When WCu4 (R-3m) is calculated with PET-OMat-S (machine-learned potential) (remark: without LO-TO splitting), the highest zone-center phonon frequency is 240 cm⁻¹.

We ran DD-RSH-CAM on α-CdO4U and found that its calculated smallest direct gap is 4.750 eV.

When SrAgTeI (P4/nmm) is calculated with DFT-HSE06, the density is 5.751 g/cm³, the mean distance to the nearest neighbour is 3.141 Å, the lattice constant a is 5.438 Å, the lattice constant c is 8.787 Å and the mean distance from the I site to its 8 nearest neighbours is 3.602 Å.

We ran SCAN on HfCl4 (P2/c) (+1% biaxial strain in the (001) plane) (remark: doubtful) and found that its hole mass (harmonic mean over directions) is 1.764 m_e.

We ran MACE-MPA-0 (machine-learned potential) on tetragonal MoPtTa2 (P4/mmm) and found that its bulk modulus is 239 GPa.

When triclinic AsBa2P2Sb3 (P1) is calculated with DFT-HSE06, the formation energy is -0.63 eV per atom.

We ran DFT-HSE06 on TaW6Ru (P4/mmm) and found that its elastic constant C33 is 500.8 GPa, its elastic constant C44 is 138.4 GPa, its Poisson's ratio (Hill average) is 0.306, its longitudinal speed of sound in a polycrystal is 5.237 km/s, its transverse speed of sound in a polycrystal is 2.768 km/s and its elastic Debye temperature is 367.4 K.

We ran DFT-r2SCAN on KRb3Li4Te4 (I4mm) (-0.5% biaxial strain in the (001) plane) and found that its mean electron effective mass is 0.26 electron masses.

When rhombohedral CSi5Sn4 (R3m) (+1% biaxial strain in the (11-20) plane, other dimensions held) is calculated with DFT-r2SCAN, the mean distance to the nearest neighbour is 2.420 Å, the shortest distance from Sn to its first shell of neighbours is 2.222 Å and the longest distance from Sn to its first shell of neighbours is 2.632 Å.

When rhombohedral Au6BiIn5 (R32) (+3% uniaxial strain along [1-100]) is calculated with DFT-r2SCAN, the density of states within about 0.4 eV of the Fermi level is 0.352 states/eV per atom, the energy relative to the unstrained cell is 2.327 meV/atom and the uniaxial stress, positive in tension is 1.312 GPa.

We ran MS0 on rhombohedral B3In2N3P2 (R3m) and found that its density of states within about 0.2 eV of the Fermi level is 0.154 states/eV per atom.

When tetragonal GaNi8 (I4/mmm) is calculated with DFT-HSE06 (remark: doubtful: the cell isn't fully relaxed), the density of states within about 0.2 eV of the Fermi level is 0.403 states/eV per atom, the spin polarisation near the Fermi level is -43.60 % and the largest spin moment on one atom is 0.857 μB.

When tetragonal Co2MnNi (P4/mmm) is calculated with MS1 (remark: doubtful), the formation energy is -0.13 eV per atom.

When rhombohedral C3Nb2Ti2 (R-3m) is calculated with PET-OMat-S (machine-learned potential), the elastic constant C44 is 57.35 GPa, the Poisson's ratio (Hill average) is 0.309, the longitudinal speed of sound in a polycrystal is 7.311 km/s, the transverse speed of sound in a polycrystal is 3.843 km/s and the elastic Debye temperature is 555.9 K.

We ran DFT-r2SCAN on rhombohedral AlAs6Ga6Sb (R3m) (-3% biaxial strain in the (11-20) plane) and found that its lattice constant c is 67.48 Å, its density is 5.328 g/cm³, its mean distance to the nearest neighbour is 2.416 Å, its shortest distance from Ga to its first shell of neighbours is 2.396 Å, its longest distance from Ga to its first shell of neighbours is 2.584 Å and its strain normal to the (11-20) plane is 1.868 %.

When FeCo5 (Cmmm) is calculated with DFT (LDA), the calculated band gap is 0.00 eV.